DFT results

RPBE on r2SCAN geometries run on Ru2Al3 [I4/mmm, #139], point defect Ga_{Ru} (remark: not checked against measurements) finished: Ga impurity formation energy, referenced to bulk Ga and bulk Ru = 1.77 eV
r2SCAN on r2SCAN+rVV10 geometries run on amorphous Ga2O3, one Ne atom, at one cell's lowest site, centred 2.24 Å from the nearest atom of the undisturbed glass, closest contact Ne to O 2.43 Å (remark: not checked against measurements; a learned potential made the glass) finished: incorporation energy E_inc (free-gas reference, negative means bound) = 0.44 eV
PBEsol on r2SCAN geometries run on MoP [P-6m2], Au on P's site, rich limits set by the pure elements or spontaneous vacancies, ignoring other compounds (remark: not checked against measurements) finished: defect formation energy of dissolved Au, Mo-rich chemical potentials, bulk Au reference = 2.05 eV, defect formation energy of dissolved Au, P-rich chemical potentials, bulk Au reference = 3.57 eV
r2SCAN+rVV10 run on non-crystalline CaMgSi2O6, one H2O molecule, most favorable site in one cell, center to nearest glass atom 0.99 Å before insertion, shortest contact after insertion 1.41 Å for H–O (remark: not checked against measurements; a learned potential made the glass; bonds of the glass change; for the intact gas, which may also react with the glass) finished: incorporation energy E_inc (free-gas reference, negative means bound) = -1.28 eV, ZPE correction to the solution energy = 0.10 eV
PBEsol on r2SCAN geometries run on PtAl2 [Fm-3m, #225], point defect Li_{Al}, chemical potentials bounded by the elemental phases or spontaneous vacancy formation, competing compounds not considered (remark: not checked against measurements) finished: defect formation energy of dissolved Li, Pt-rich chemical potentials, bulk Li reference = -0.41 eV, defect formation energy of dissolved Li, Al-rich chemical potentials, bulk Li reference = 0.89 eV
r2SCAN run on Ta2AlC [P63/mmc], interstitial Mo (remark: not checked against measurements) finished: Mo defect formation energy (reference: elemental bulk Mo) = 2.72 eV
optB86b-vdW on r2SCAN geometries run on TaSi2 [P6222], K on Si's site (remark: not checked against measurements) finished: K impurity formation energy, referenced to bulk K and bulk Si = 6.13 eV
PBEsol on r2SCAN geometries run on TiSi2 [Cmcm, #63], point defect Ni_{Ti}, chemical potentials bounded by the elemental phases or spontaneous vacancy formation, competing compounds not considered (remark: not checked against measurements) finished: defect formation energy of dissolved Ni, Ti-rich chemical potentials, bulk Ni reference = 2.48 eV, defect formation energy of dissolved Ni, Si-rich chemical potentials, bulk Ni reference = 0.46 eV
PBEsol on r2SCAN geometries run on additional rhodium atom in the amorphous Zn2SiO4 matrix, total cell charge 0, mean over cells of the lowest-energy site (remark: not checked against measurements; a learned potential made the glass; the glass settled further in some cells) finished: solution energy with respect to elemental bulk Rh = 2.94 eV, solution energy relative to an isolated Rh atom = -3.73 eV
PBEsol on r2SCAN geometries run on additional nickel atom in the amorphous Ta2O5 matrix, total cell charge 0, mean over cells of the lowest-energy site (remark: not checked against measurements; a learned potential made the glass) finished: solution energy with respect to elemental bulk Ni = 1.46 eV, solution energy relative to an isolated Ni atom = -4.00 eV
r2SCAN+rVV10 on rescaled r2SCAN geometries run on NiAl [Pm-3m, #221], V_Al–I complex, I coordination: 8 Ni + 6 Al, incl. E_f of the Al vacancy, μ_I from I2(g), μ_Al from elemental Al (remark: not checked against measurements) finished: solution energy E_sol excluding zero-point energy = 5.04 eV, solution energy including r2SCAN zero-point energy = 5.06 eV
r2SCAN run on additional phosphorus atom in the amorphous Ta4N matrix, relaxation started from the biggest holes in the network, averaged over sites (remark: not checked against measurements; a learned potential made the glass) finished: solution energy with respect to elemental bulk P = -2.50 eV